tetragonal As2HfMgTi2 (space group #107); DFT-LDA (remark: doubtful: it includes the strain energy of another functional's geometry); E_f -0.71 eV/atom
trigonal IrPtRaSe6 (space group #149); rMS-RPBEl; E_f -0.39 eV/atom
stolzite (lead tungsten oxide); HSE06 hybrid DFT; E_f -1.89 eV/atom [experimental value: formation enthalpy -1121 kJ/mol (tetragonal)]
MgTiPd4 (space group Cmmm); DFT (PBEsol); E_f -0.53 eV/atom
trigonal Mg2S3Sn (space group #156); r2SCAN meta-GGA; E_f -1.12 eV/atom
rhombohedral MoO2V (space group #166); SOGGA; E_f -1.57 eV/atom
orthorhombic CKNS; SevenNet-0 (machine-learned potential); E_f -0.49 eV/atom [experimental value: formation enthalpy -200.16 kJ/mol (298 K)]
cubic AgIr7 (space group #225); DFT (PBEsol); E_f 0.24 eV/atom